Computed values

Task: estimate the HSE06 result for Tc at an interstitial site in diamond cubic Si (charge -1, spin 1, about Td symmetry, nucleus: Si with 4 Si at 2.36 Å, 6.08 Å from the atom with the most spin, mean of 24 alike) (remark: sensitive to the k-mesh).
Answer: net spin within the atom's Voronoi cell 0.003 electrons and spin-up minus spin-down p occupation in the atom's PAW sphere 0.001 electrons